DFT results

Compound  Symmetry  Theory  Hole mass (in the ab plane) [m_e]  Hole mass (along c) [m_e]
AgAsSe2  P3m1  r2SCAN+rVV10  0.083  2.7